{"compound": "Na3CrO7", "space_group": "Cmm2", "method": "DFT-PBE", "computed energy gap [eV]": 1.08}
{"compound": "Cu3BSe3", "space_group": "R3, No. 146", "method": "hybrid DFT (HSE06)", "computed energy gap [eV]": 0.96}
{"compound": "K2Te3", "space_group": "Imma, No. 74", "method": "hybrid DFT (HSE06)", "computed energy gap [eV]": 0.83}
{"compound": "orthorhombic NaClO4", "method": "r²SCAN0", "computed energy gap [eV]": 9.39}